DFT results

With r²SCAN+rVV10//rev-vdW-DF2, we obtain for the reaction Rh(CH2CHCHCH2)* + O* → Rh(CH2CHCHCH)* + OH* on Rh(100) (remark: the same calculation in rev-vdW-DF2 missed its lab check) an activation barrier from the separately adsorbed reactants of 1.33 eV.
Calculations on *H2O + *O → 2 *OH over HfN(100) (Hf/N-terminated) with r²SCAN+rVV10//rev-vdW-DF2 (remark: the same calculation in rev-vdW-DF2 missed its lab check) yield an activation barrier from the separately adsorbed reactants of 0.26 eV.
Calculations on the reaction Mo(CH2CHCH2)Cp(CO)2* + H* → Mo(CH2CHCH2)(CO)2* + CpH* on Mo(321) precovered with 10.8 H per nm² (surface cell area 1.67 nm²) with RPBE//rev-vdW-DF2 (remark: an adsorbate's ring lies on the surface, and has nearly left its metal; the barrier may be too high, as the path starts above the reactants' lowest state; a lower path, on which other bonds change too, may exist; the barrier may be too low, as DFT didn't follow the whole path; DFT didn't follow the whole path) yield an activation barrier from the separately adsorbed reactants of 1.39 eV.
Calculations on the reaction Ni(tmeda)Cl2* + AlH3* → Ni(tmeda)Cl* + AlH3Cl* on Al-terminated NiAl(100) (tmeda: tetramethylethylenediamine) with r²SCAN+rVV10//rev-vdW-DF2 (remark: the same calculation in rev-vdW-DF2 missed its lab check) yield an activation barrier from the separately adsorbed reactants of 0.62 eV.